Formula	Symmetry	Case	Theory	Remark	Result
gaseous HfEt	-	name: ethylhafnium	r²SCAN-D4//ωB97X-D3(BJ)	not checked against measurements; more diffuse functions might bind the anion more; the ion is at best metastable	adiabatic electron affinity 0.31 eV; anion vertical detachment energy 0.33 eV
reaction Mo((CH3)3CN)2(N(CH3)2)2(g) + 4 N2H4(g) → Mo(s) + 12 HCN(g) + 17 H2(g)	-	-	rev-vdW-DF2	this method missed its lab check, putting depositions too far uphill	electronic energy of reaction 20.42 eV; Gibbs free energy change at 200 °C for gaseous reactants and products each at 1 bar 0.18 eV; Gibbs free energy change at 300 °C for gaseous reactants and products each at 1 bar -3.11 eV; Gibbs free energy change at 400 °C for gaseous reactants and products each at 1 bar -6.44 eV
monoclinic HfO2 (P21/c) alloyed with Ti at 6.25% of the metal sites	-	clamped to the polar phase's (111) plane at -1% biaxial strain, in its own lowest orientation, one quasi-random Hf30Ti2O64 cell	LDA	not checked against measurements; the monoclinic phase is strongly distorted	energy relative to the polar o-phase (Pca2_1) film 28.8 meV per formula unit
the reaction SiBr3Cl* → SiBr2Cl* + Br* on Si-terminated NbSi2(10-12)	-	-	RPBE//rev-vdW-DF2	-	TS energy vs. gas-phase reactant 0.82 eV
Si DB backed by three O atoms near the Si0.75Ge0.25(001)/SiO2 interface, Si0.75Ge0.25 strained to Si	-	3.6 Å into the amorphous SiO2 from interface 2, total charge 0, reaction: Si• + H2 → Si-H + H	RPBE	one path at one site in one model; the products have a lower arrangement; the same calculation in HSE06 missed its lab check	final-state energy relative to the isolated neutral dangling bond and gas-phase H2 0.65 eV
fluorinated silicate glass (SiOF) containing 7 at.% F (Si36F8O68 cell)	-	reaction Si-F + H2 → Si-H + HF of one molecule with one Si-F bond, at one 1.58 Å bond picked as typical, with the attacked Si bonded to F at 1.58, O at 1.61, O at 1.61 and O at 1.61 Å, and the leaving F to 1 Si, in the product	r²SCAN+rVV10	the glass is a bond-switching model	Bader charge on the attacked Si atom 3.12 e; net Bader charge on the reacting molecule's attacking H -0.65 e
Al substituting for Co at the coincidence interface of CoAl(110) with Si-terminated 3C-SiC(111)	-	one antisite atom per 0.90 nm², matched at 8:11 surface cells, rotated by 12.4°, SiC strained by 3.1% and -3.3%	r2SCAN	not checked against measurements; an idealized interface, with no sites tried inside the SiC; the host has moments that may be an artifact; may not be fully relaxed; the interface was relaxed in a higher electronic state	antisite segregation energy to the free CoAl fracture surface relative to a substitutional site in bulk CoAl (negative if bound) -1.90 eV
a-In-Ga-O (cation ratio In:Ga = 3:1)	-	Ga atom (bonded to 4 O at 1.80 to 1.92 Å) (the higher in coupling of 2 such), defect-free, quenched sample 3	LAK on r²SCAN geometries	such values missed their lab check; a learned potential made the glass	C_Q (e²qQ/h) of ⁷¹Ga 21.1 MHz
amorphous mixed oxide of indium, gallium and zinc in the atomic proportions 2:2:1	-	O atom (bonded to 2 In and 2 Ga at 1.88 to 2.43 Å), defect-free, quenched sample 3	r2SCAN	such values missed their lab check; a learned potential made the glass	NQCC C_Q for ¹⁷O 1.25 MHz; asymmetry η_Q of the quadrupole coupling tensor 0.46
H-containing amorphous SiBCN (8 at.% H, simulated as Si28B24N54C8H10)	-	reaction Si-N + NH3 → Si-NH2 + H-N of one molecule with one Si-N bond, at one 1.71 Å bond picked for a low transition state, with the attacked Si bonded to 2 N and 1 C, and the leaving N to 3 Si at angles of 112° and 114° to the bond	rev-vdW-DF2 on r²SCAN+rVV10 geometries	not checked against measurements; the glass is a bond-switching model; this glass's gap and easiest reactions may be those of defects	encounter complex energy relative to the infinitely separated molecule and glass -1.70 eV
a shorted capacitor of polar (Pca21) Hf0.5Zr0.5O2 (001) between W(110) electrodes	-	8 cation planes thick, ordered alloy, bcc W strained to fit the film, abrupt single-domain model, polarization counted from cubic fluorite, with Y in place of all the outermost cations and 1/2 O removed for each outermost cation at its top interface, polarized toward the top interface	PBEsol with a finer k-mesh on r²SCAN+rVV10 geometries	the same calculation in HSE06 missed its lab check	n-type Schottky barrier with polarisation pointing away from the interface 1.22 eV; φ_Bn at the interface where P points from the film into the electrode 0.85 eV; p-type Schottky barrier with polarisation pointing away from the interface 2.79 eV; p-type SBH (polarization into the interface) 3.17 eV
gas-phase dissociative ionization e⁻ + SiMe(OMe)3 → Si(OMe)3⁺ + CH3 + 2 e⁻	-	-	r²SCAN-D4//ωB97X-D3(BJ)	not checked against measurements	0 K thermochemical threshold energy 10.02 eV
the reaction B2* → 2 B* on Ni-terminated δ-Ni2Si(100) (axes b < a < c)	-	-	RPBE//rev-vdW-DF2	not checked against measurements	reaction energy with each species adsorbed separately 0.13 eV
4H-SiC	P63mc	interstitial S, in the lowest form on its migration path	r2SCAN	a rival form or path lies close; not checked against measurements	lowest eigenvalue of the elastic dipole tensor in charge state 0 (positive for lattice expansion) 11.8 eV; intermediate eigenvalue of the elastic dipole tensor in charge state 0 (positive for lattice expansion) 22.7 eV; largest eigenvalue of the defect force-dipole tensor at charge 0 (positive when the defect expands the lattice) 43.7 eV
the aqueous equilibrium [Cu(H2O)6]²⁺ + CH3O3S⁻ ⇌ [Cu(CH3O3S)(H2O)5]⁺ + H2O	-	ligand, in any protonation state: methanesulfonate	r²SCAN-D4/SMD//B3LYP-D4 with no outer waters	the same calculation in ωB97M-V/SMD missed its lab check; the method's mean absolute error on like measurements is 8.8 log units	log K for binding at 25 °C 3.5
gas-phase reaction BMe2(OMe) → BMe(OMe) + Me	-	-	r²SCAN-D4//PBE0-D3(BJ)	not checked against measurements	BDE at 298 K 397.4 kJ/mol